{"compound": "Cu (copper)", "space_group": "Fm-3m", "system": "randomly distributed substitutional Co on Cu sites, 2.9 defects per 100 lattice sites, initialized ferromagnetically", "method": "r²SCAN on PBEsol geometries", "remark": "a cell was relaxed with other moments than it ended with; this functional tends to overestimate metals' moments", "average local moment magnitude [μ_B]": 0.05, "largest local magnetic moment magnitude [μ_B]": 1.84}